Calculated properties

| Compound | Symmetry | System | Theory | Computed E_gap [eV] |
|---|---|---|---|---|
| Li2Ba2WO6 | R-3m, rhombohedral | - | an optimally tuned hybrid with spin-orbit coupling | 5.21 |
| Rh4Pt4B | I4/mmm, tetragonal | - | PBE | 0.00 |
| SrAg2TiSe4 | I222, orthorhombic | - | HSEsol | 0.61 |
| Li8TlPb | R-3m, rhombohedral | without spin polarization | r2SCAN | 0.00 |